First-principles data

With r2SCAN+rVV10, we obtain for the AlBPN(01-18) surface [R3m] a surface energy of 1.82 J/m2.

With r²SCAN, we obtain for the ZrWGe<sub>4</sub>(11-23) surface [P6<sub>4</sub>22] a surface energy of 1.35 J/m2.

Calculations on the (001) face of copper germanate (CuGeO<sub>3</sub>) [P2<sub>1</sub>/m] with r2SCAN+U+rVV10 yield a surface energy of 0.29 J/m2.

Calculations on the (110) surface of La2InGe2 [P4/mbm] with r²SCAN yield a surface energy of 0.87 J/m2.

Calculations on In₂AuPdRh (511) [Cmmm] with r2SCAN+rVV10 yield a surface energy of 1.24 J/m2.

With r²SCAN, we obtain for the TiNbGaGe<sub>3</sub>(11-1) surface [C2] a surface energy of 1.47 J/m2.

Calculations on the (001) surface of Mg16Sb8N23F [P1] with r²SCAN (remark: may be polar) yield a surface energy of 1.46 J/m2.

With r2SCAN+rVV10, we obtain for the CuCdZnTe<sub>3</sub>(010) surface [Cm] a surface energy of 0.47 J/m2.